Simulation summary

W2O3(PO4)2 (Pnma), Mo on W's site, site 4c at 0.2 0.25 0.6, in the growth that favours it most / r²SCAN with HSE06 band edges / ΔE_f(q = -1) with the Fermi energy at the VBM: 3.19 eV
GaInZnO4 (R3m, no. 160), Al(Zn) defect, at the defect's most favorable μ limit / r²SCAN with HSE06 band edges (remark: further charges may be stable) / ΔE_f(q = 0) with the Fermi energy at the VBM: 0.27 eV
AgVO3·H2O (Pnma), Si on V's site, in the growth that favours it most / r²SCAN+rVV10 with HSE06 band edges (remark: further charges may be stable) / ΔE_f(q = +1) with the Fermi energy at the VBM: 3.00 eV / ΔE_f(q = 0) with the Fermi energy at the VBM: 2.00 eV / ΔE_f(q = -1) with the Fermi energy at the VBM: 3.34 eV
BaNO3Cl (Pnma, no. 62), Cl(O) defect, 8d site (0.07, 0.55, 0.35), in equilibrium with the host's decomposition products / r²SCAN with HSE06 band edges (remark: further charges may be stable) / ΔE_f(q = +1) with the Fermi energy at the VBM: 1.12 eV
AlIn2N3 (Cmc2_1, no. 36), In(Al) defect, reservoirs: phases into which the host would decompose / r²SCAN with HSE06 band edges / ΔE_f(q = 0) with the Fermi energy at the VBM: 0.41 eV
orthorhombic SrSnO3 (Pnma), Al on Sn's site, in the growth that favours it most / r²SCAN with HSE06 band edges / ΔE_f(q = 0) with the Fermi energy at the VBM: 1.80 eV
K2Zn(H2P2O7)2·2H2O (P-1, no. 2), V(H) defect, Wyckoff 2i, x = 0.45, y = 0.23, z = 0.43, growth conditions giving the defect its lowest formation energy / r²SCAN with HSE06 band edges / ΔE_f(q = +1) with the Fermi energy at the VBM: 0.94 eV / ΔE_f(q = 0) with the Fermi energy at the VBM: 2.04 eV / ΔE_f(q = -1) with the Fermi energy at the VBM: 3.92 eV
BaSb2B2O7 (R32, no. 155), Sb(Ba) defect, at the defect's most favorable μ limit / r²SCAN with HSE06 band edges (remark: further charges may be stable) / ΔE_f(q = +1) with the Fermi energy at the VBM: 0.40 eV
Zr3O3N2 (Cm, no. 8), C(N) defect, 2a site, fractional coordinates 0.09, 0, 0.18, growth limit where the defect forms most readily / r²SCAN with HSE06 band edges (remark: further charges may be stable) / ΔE_f(q = +3) with the Fermi energy at the VBM: -1.82 eV / ΔE_f(q = +2) with the Fermi energy at the VBM: -0.03 eV
Ba2OSe (Pmn2_1, no. 31), F(Se) defect, at the defect's most favorable μ limit / r²SCAN+rVV10 with HSE06 band edges (remark: further charges may be stable) / ΔE_f(q = 0) with the Fermi energy at the VBM: 0.53 eV
ZrHfCa2O6 (P2_1/c, no. 14), Al(Hf) defect, at the defect's most favorable μ limit / r²SCAN with HSE06 band edges / ΔE_f(q = 0) with the Fermi energy at the VBM: 1.96 eV / ΔE_f(q = -1) with the Fermi energy at the VBM: 3.11 eV
K-phase YSiO2N (C2/c, no. 15), C(N) defect, 8f site at (0.04, 0.05, 0.87), most favorable growth conditions for the defect / r²SCAN with HSE06 band edges (remark: By its imaginary polar vibration the perfect crystal would distort at 0 K, and these numbers are for the undistorted form) / ΔE_f(q = +3) with the Fermi energy at the VBM: -2.10 eV